DFT results

plutonium hexaboride (Pm-3m), (100) facet, outermost layer half a plane of Pu, subsurface B; DFT (r2SCAN); vacuum work function 3.64 eV
Zr2Al3C4 (P6_3/mmc), (0001) facet, outermost layer AlC, subsurface Al; DFT (r2SCAN); vacuum work function 4.34 eV